DFT results

compound; case; method; remark; 0 K thermochemical limit for the reaction [eV]
gas-phase ion-pair formation e⁻ + ZrCl3(dmae) → ZrCl2(dmae)⁺ + Cl⁻ + e⁻; dmae: 2-dimethylaminoethoxo; r²SCAN-D4//ωB97X-D3(BJ); not checked against measurements; 7.05